We ran HSE06+SOC on conduction-band electrons in MgTa<sub>2</sub>O<sub>6</sub> [P321, trigonal] and found that its thermopower at 300 K for a doping level of 1e+18 cm⁻³ is -657 μV/K, its thermopower at 300 K for a doping level of 1e+19 cm⁻³ is -459 μV/K, its thermopower at 300 K for a doping level of 1e+20 cm⁻³ is -260 μV/K and its thermopower at 300 K for a doping level of 1e+21 cm⁻³ is -72 μV/K.

We ran r2SCAN+SOC on conduction-band electrons in RbCuPdSe<sub>5</sub> [P2<sub>1</sub>/m, monoclinic] (remark: The undoped crystal's own electrons and holes change the coefficient by 10 μV/K or more up to 10¹⁸ per cm³ at 900 K, and the second set's often at heavier doping and lower temperature too. Those values hang on the gap, and on giving electrons and holes the same relaxation time. r2SCAN usually makes a gap too narrow. HSE06 gives these bands a gap of 1.75 eV) and found that its thermopower at 300 K for a doping level of 1e+18 cm⁻³ is -569 μV/K, its thermopower at 300 K for a doping level of 1e+19 cm⁻³ is -371 μV/K, its thermopower at 300 K for a doping level of 1e+20 cm⁻³ is -180 μV/K and its thermopower at 300 K for a doping level of 1e+21 cm⁻³ is -48 μV/K.

We ran r2SCAN+SOC on conduction-band electrons in Sc<sub>2</sub>AlF<sub>9</sub> [P-3m1, trigonal] (remark: The electrons are so heavy that they may hop rather than move in bands, which the calculation assumes) and found that its thermopower at 300 K for a doping level of 1e+18 cm⁻³ is -828 μV/K, its thermopower at 300 K for a doping level of 1e+19 cm⁻³ is -630 μV/K, its thermopower at 300 K for a doping level of 1e+20 cm⁻³ is -432 μV/K and its thermopower at 300 K for a doping level of 1e+21 cm⁻³ is -235 μV/K.

We ran HSE06+SOC on hole transport in Sr<sub>2</sub>Pd<sub>3</sub>P<sub>3</sub> [Immm, orthorhombic] and found that its thermopower at 300 K for a doping level of 1e+18 cm⁻³ is 0 μV/K, its thermopower at 300 K for a doping level of 1e+19 cm⁻³ is 0 μV/K, its thermopower at 300 K for a doping level of 1e+20 cm⁻³ is -1 μV/K and its thermopower at 300 K for a doping level of 1e+21 cm⁻³ is -4 μV/K.

When conduction-band electrons in Mg<sub>2</sub>Sn<sub>2</sub>AsP<sub>3</sub> [C2, monoclinic] is calculated with HSE06+SOC, the thermopower at 300 K for a doping level of 1e+18 cm⁻³ is -252 μV/K, the thermopower at 300 K for a doping level of 1e+19 cm⁻³ is -94 μV/K and the thermopower at 300 K for a doping level of 1e+20 cm⁻³ is -76 μV/K.

We ran HSE06+SOC on hole transport in HgIn<sub>2</sub>S<sub>4</sub> thiospinel and found that its thermopower at 300 K for a doping level of 1e+18 cm⁻³ is 705 μV/K, its thermopower at 300 K for a doping level of 1e+19 cm⁻³ is 507 μV/K, its thermopower at 300 K for a doping level of 1e+20 cm⁻³ is 309 μV/K and its thermopower at 300 K for a doping level of 1e+21 cm⁻³ is 119 μV/K.

When hole transport in Ba<sub>2</sub>Zn<sub>2</sub>ClF<sub>7</sub> [P2<sub>1</sub>/m, monoclinic] is calculated with r2SCAN+SOC, the thermopower at 300 K for a doping level of 1e+18 cm⁻³ is 747 μV/K, the thermopower at 300 K for a doping level of 1e+19 cm⁻³ is 548 μV/K, the thermopower at 300 K for a doping level of 1e+20 cm⁻³ is 350 μV/K and the thermopower at 300 K for a doping level of 1e+21 cm⁻³ is 159 μV/K.

When holes in PbSe [P63mc] is calculated with HSE06+SOC, the thermopower at 300 K for a doping level of 1e+18 cm⁻³ is 165 μV/K, the thermopower at 300 K for a doping level of 1e+19 cm⁻³ is 81 μV/K and the thermopower at 300 K for a doping level of 1e+20 cm⁻³ is 63 μV/K.

We ran HSE06+SOC on hole transport in Mg<sub>2</sub>ZnP<sub>2</sub> [P3m1, trigonal] and found that its thermopower at 300 K for a doping level of 1e+18 cm⁻³ is 444 μV/K, its thermopower at 300 K for a doping level of 1e+19 cm⁻³ is 252 μV/K, its thermopower at 300 K for a doping level of 1e+20 cm⁻³ is 101 μV/K and its thermopower at 300 K for a doping level of 1e+21 cm⁻³ is 52 μV/K.

When conduction-band electrons in Y<sub>2</sub>TeS<sub>2</sub> [Immm, orthorhombic] is calculated with HSE06+SOC, the thermopower at 300 K for a doping level of 1e+18 cm⁻³ is -473 μV/K, the thermopower at 300 K for a doping level of 1e+19 cm⁻³ is -286 μV/K, the thermopower at 300 K for a doping level of 1e+20 cm⁻³ is -142 μV/K and the thermopower at 300 K for a doping level of 1e+21 cm⁻³ is -55 μV/K.

When hole transport in MoSb<sub>2</sub>O<sub>6</sub> [P-1, triclinic] is calculated with HSE06+SOC, the thermopower at 300 K for a doping level of 1e+18 cm⁻³ is 625 μV/K, the thermopower at 300 K for a doping level of 1e+19 cm⁻³ is 427 μV/K, the thermopower at 300 K for a doping level of 1e+20 cm⁻³ is 233 μV/K and the thermopower at 300 K for a doping level of 1e+21 cm⁻³ is 63 μV/K.

We ran HSE06+SOC on conduction-band electrons in laitakarite (Bi<sub>4</sub>Se<sub>3</sub>) and found that its thermopower at 300 K for a doping level of 1e+18 cm⁻³ is -41 μV/K, its thermopower at 300 K for a doping level of 1e+19 cm⁻³ is -42 μV/K, its thermopower at 300 K for a doping level of 1e+20 cm⁻³ is -42 μV/K and its thermopower at 300 K for a doping level of 1e+21 cm⁻³ is -29 μV/K.

When conduction-band electrons in Cu<sub>2</sub>InBS<sub>4</sub> [I-4, tetragonal] is calculated with r2SCAN+SOC, the thermopower at 300 K for a doping level of 1e+18 cm⁻³ is -308 μV/K, the thermopower at 300 K for a doping level of 1e+19 cm⁻³ is -132 μV/K and the thermopower at 300 K for a doping level of 1e+20 cm⁻³ is -38 μV/K.

We ran HSE06+SOC on hole transport in Ag<sub>2</sub>HgSiSe<sub>4</sub> [I-42m, tetragonal] and found that its thermopower at 300 K for a doping level of 1e+18 cm⁻³ is 590 μV/K, its thermopower at 300 K for a doping level of 1e+19 cm⁻³ is 392 μV/K, its thermopower at 300 K for a doping level of 1e+20 cm⁻³ is 201 μV/K and its thermopower at 300 K for a doping level of 1e+21 cm⁻³ is 65 μV/K.

We ran HSE06+SOC on electrons in Ag2TiO3 [C2/c] and found that its thermopower at 300 K for a doping level of 1e+18 cm⁻³ is -524 μV/K, its thermopower at 300 K for a doping level of 1e+19 cm⁻³ is -328 μV/K, its thermopower at 300 K for a doping level of 1e+20 cm⁻³ is -153 μV/K and its thermopower at 300 K for a doping level of 1e+21 cm⁻³ is -37 μV/K.

We ran r2SCAN+SOC on hole transport in ScCu<sub>4</sub>In [F-43m, cubic] (remark: The undoped crystal's own electrons and holes change the coefficient by 10 μV/K or more up to 10²¹ per cm³ at 300 K, up to 10²¹ at 600 K and up to 10²¹ at 900 K, and the second set's often at heavier doping and lower temperature too. Those values hang on the overlap, and on giving electrons and holes the same relaxation time. r2SCAN can close a real gap. HSE06 gives these bands no gap) and found that its thermopower at 300 K for a doping level of 1e+18 cm⁻³ is 19 μV/K, its thermopower at 300 K for a doping level of 1e+19 cm⁻³ is 20 μV/K, its thermopower at 300 K for a doping level of 1e+20 cm⁻³ is 28 μV/K and its thermopower at 300 K for a doping level of 1e+21 cm⁻³ is 44 μV/K.

When conduction-band electrons in Ba<sub>2</sub>AlTe<sub>4</sub> [P2<sub>1</sub>/m, monoclinic] is calculated with r2SCAN+SOC (remark: The undoped crystal's own electrons and holes change the coefficient by 10 μV/K or more up to 10²¹ per cm³ at 300 K, up to 10²¹ at 600 K and up to 10²¹ at 900 K, and the second set's often at heavier doping and lower temperature too. Those values, of which some even have their sign reversed, hang on the overlap, and on giving electrons and holes the same relaxation time. r2SCAN can close a real gap. HSE06 gives these bands no gap), the thermopower at 300 K for a doping level of 1e+18 cm⁻³ is -12 μV/K, the thermopower at 300 K for a doping level of 1e+19 cm⁻³ is -12 μV/K, the thermopower at 300 K for a doping level of 1e+20 cm⁻³ is 12 μV/K and the thermopower at 300 K for a doping level of 1e+21 cm⁻³ is 2 μV/K.

When holes in MgCdTe2 [R3m] is calculated with HSE06+SOC, the thermopower at 300 K for a doping level of 1e+18 cm⁻³ is 440 μV/K, the thermopower at 300 K for a doping level of 1e+19 cm⁻³ is 255 μV/K, the thermopower at 300 K for a doping level of 1e+20 cm⁻³ is 123 μV/K and the thermopower at 300 K for a doping level of 1e+21 cm⁻³ is 32 μV/K.

When conduction-band electrons in Ag<sub>2</sub>SnSiS<sub>4</sub> [Pmn2<sub>1</sub>, orthorhombic] is calculated with HSE06+SOC, the thermopower at 300 K for a doping level of 1e+18 cm⁻³ is -527 μV/K, the thermopower at 300 K for a doping level of 1e+19 cm⁻³ is -332 μV/K, the thermopower at 300 K for a doping level of 1e+20 cm⁻³ is -156 μV/K and the thermopower at 300 K for a doping level of 1e+21 cm⁻³ is -43 μV/K.

When holes in LaIr4B4 [P42/n] is calculated with HSE06+SOC, the thermopower at 300 K for a doping level of 1e+18 cm⁻³ is 5 μV/K, the thermopower at 300 K for a doping level of 1e+19 cm⁻³ is 5 μV/K, the thermopower at 300 K for a doping level of 1e+20 cm⁻³ is 4 μV/K and the thermopower at 300 K for a doping level of 1e+21 cm⁻³ is -5 μV/K.

When conduction-band electrons in Sb<sub>2</sub>AsSe<sub>2</sub> [C2/m, monoclinic] is calculated with r2SCAN+SOC (remark: The undoped crystal's own electrons and holes change the coefficient by 10 μV/K or more up to 10¹⁸ per cm³ at 300 K, up to 10¹⁹ at 600 K and up to 10²⁰ at 900 K, and the second set's often at heavier doping and lower temperature too. Those values hang on the gap, and on giving electrons and holes the same relaxation time. r2SCAN usually makes a gap too narrow. HSE06 gives these bands a gap of 0.29 eV), the thermopower at 300 K for a doping level of 1e+18 cm⁻³ is -233 μV/K, the thermopower at 300 K for a doping level of 1e+19 cm⁻³ is -180 μV/K and the thermopower at 300 K for a doping level of 1e+20 cm⁻³ is -60 μV/K.

We ran HSE06+SOC on hole transport in 1:2 ordered perovskite Ba<sub>3</sub>CaTa<sub>2</sub>O<sub>9</sub> and found that its thermopower at 300 K for a doping level of 1e+18 cm⁻³ is 748 μV/K, its thermopower at 300 K for a doping level of 1e+19 cm⁻³ is 550 μV/K, its thermopower at 300 K for a doping level of 1e+20 cm⁻³ is 353 μV/K and its thermopower at 300 K for a doping level of 1e+21 cm⁻³ is 165 μV/K.

When conduction-band electrons in SrZnSbF [P4/nmm, tetragonal] is calculated with HSE06+SOC, the thermopower at 300 K for a doping level of 1e+18 cm⁻³ is -374 μV/K, the thermopower at 300 K for a doping level of 1e+19 cm⁻³ is -188 μV/K and the thermopower at 300 K for a doping level of 1e+20 cm⁻³ is -41 μV/K.

When hole transport in Ta<sub>2</sub>Rh<sub>2</sub>InSb [I-42d, tetragonal] is calculated with HSE06+SOC, the thermopower at 300 K for a doping level of 1e+18 cm⁻³ is 486 μV/K, the thermopower at 300 K for a doping level of 1e+19 cm⁻³ is 294 μV/K, the thermopower at 300 K for a doping level of 1e+20 cm⁻³ is 134 μV/K and the thermopower at 300 K for a doping level of 1e+21 cm⁻³ is 49 μV/K.

We ran r2SCAN+SOC on hole transport in Bi<sub>3</sub>O<sub>4</sub>F [R-3m, rhombohedral] and found that its thermopower at 300 K for a doping level of 1e+18 cm⁻³ is 720 μV/K, its thermopower at 300 K for a doping level of 1e+19 cm⁻³ is 522 μV/K, its thermopower at 300 K for a doping level of 1e+20 cm⁻³ is 327 μV/K and its thermopower at 300 K for a doping level of 1e+21 cm⁻³ is 149 μV/K.

We ran r2SCAN+SOC on holes in Pm2O3 [P-3m1] and found that its thermopower at 300 K for a doping level of 1e+18 cm⁻³ is 608 μV/K, its thermopower at 300 K for a doping level of 1e+19 cm⁻³ is 414 μV/K, its thermopower at 300 K for a doping level of 1e+20 cm⁻³ is 245 μV/K and its thermopower at 300 K for a doping level of 1e+21 cm⁻³ is 138 μV/K.

When hole transport in CaV<sub>2</sub>O<sub>6</sub> [C2/m, monoclinic] is calculated with r2SCAN+SOC (remark: The holes are so heavy that they may hop rather than move in bands, which the calculation assumes), the thermopower at 300 K for a doping level of 1e+18 cm⁻³ is 773 μV/K, the thermopower at 300 K for a doping level of 1e+19 cm⁻³ is 575 μV/K, the thermopower at 300 K for a doping level of 1e+20 cm⁻³ is 380 μV/K and the thermopower at 300 K for a doping level of 1e+21 cm⁻³ is 203 μV/K.

When holes in CaBi2SnO6 [R3] is calculated with r2SCAN+SOC (remark: The holes are so heavy that they may hop rather than move in bands, which the calculation assumes), the thermopower at 300 K for a doping level of 1e+18 cm⁻³ is 791 μV/K, the thermopower at 300 K for a doping level of 1e+19 cm⁻³ is 593 μV/K, the thermopower at 300 K for a doping level of 1e+20 cm⁻³ is 394 μV/K and the thermopower at 300 K for a doping level of 1e+21 cm⁻³ is 190 μV/K.

We ran r2SCAN+SOC on conduction-band electrons in Ba<sub>2</sub>MgH<sub>6</sub> [P-3m1, trigonal] and found that its thermopower at 300 K for a doping level of 1e+18 cm⁻³ is -477 μV/K, its thermopower at 300 K for a doping level of 1e+19 cm⁻³ is -284 μV/K, its thermopower at 300 K for a doping level of 1e+20 cm⁻³ is -124 μV/K and its thermopower at 300 K for a doping level of 1e+21 cm⁻³ is -56 μV/K.

When conduction-band electrons in cubic ThO<sub>2</sub> is calculated with r2SCAN+SOC, the thermopower at 300 K for a doping level of 1e+18 cm⁻³ is -815 μV/K, the thermopower at 300 K for a doping level of 1e+19 cm⁻³ is -617 μV/K, the thermopower at 300 K for a doping level of 1e+20 cm⁻³ is -419 μV/K and the thermopower at 300 K for a doping level of 1e+21 cm⁻³ is -227 μV/K.

We ran r2SCAN+SOC on hole transport in forsterite (Mg<sub>2</sub>SiO<sub>4</sub>) and found that its thermopower at 300 K for a doping level of 1e+18 cm⁻³ is 616 μV/K, its thermopower at 300 K for a doping level of 1e+19 cm⁻³ is 418 μV/K, its thermopower at 300 K for a doping level of 1e+20 cm⁻³ is 227 μV/K and its thermopower at 300 K for a doping level of 1e+21 cm⁻³ is 77 μV/K.

We ran r2SCAN+SOC on hole transport in Cd<sub>4</sub>TeSe<sub>2</sub>S [I-42m, tetragonal] (remark: The undoped crystal's own electrons and holes change the coefficient by 10 μV/K or more up to 10¹⁸ per cm³ at 900 K, and the second set's often at heavier doping and lower temperature too. Those values hang on the gap, and on giving electrons and holes the same relaxation time. r2SCAN usually makes a gap too narrow. HSE06 gives these bands a gap of 1.43 eV) and found that its thermopower at 300 K for a doping level of 1e+18 cm⁻³ is 479 μV/K, its thermopower at 300 K for a doping level of 1e+19 cm⁻³ is 292 μV/K, its thermopower at 300 K for a doping level of 1e+20 cm⁻³ is 141 μV/K and its thermopower at 300 K for a doping level of 1e+21 cm⁻³ is 46 μV/K.